Simulation summary

[r²SCAN] Cr2ZrS4 in C2/m, spins alternating (100) planes: net magnetization = 0.0 μB per atom